Computed values

the reaction N2O* → N2* + O* on Ru(0001) precovered with 9.8 O per nm², 1.02 nm² cell; r²SCAN+rVV10//rev-vdW-DF2 (remark: the same calculation in rev-vdW-DF2 missed its lab check on clean surfaces' barriers; the barrier may be too high, as the path starts above the reactants' lowest state); intrinsic activation energy of the surface step, from the adsorbed reactant: 0.50 eV; reverse activation energy relative to the separately adsorbed products: 2.90 eV; transition-state energy referenced to the vapor-phase reactant: -0.39 eV; TS energy shift, covered minus clean surface, gas-referenced: 1.05 eV